First-principles data

We ran AFQMC on the volume (with the RPA's size correction) on defect chalcopyrite HgGa2Te4 (I-4) and found that its AFQMC atomic volume is 31.68 A^3/atom, its relative AFQMC correction to the equilibrium volume is -0.4 % and its B$_{0}$ (AFQMC) is 35 GPa.